At the RPA@r2SCAN level, MoN2 in P-6m2 shows a formation energy of -0.20 eV/atom.
According to GGA-PBEsol, CdY3Al2 in P4/mmm has a formation energy of -0.42 eV/atom.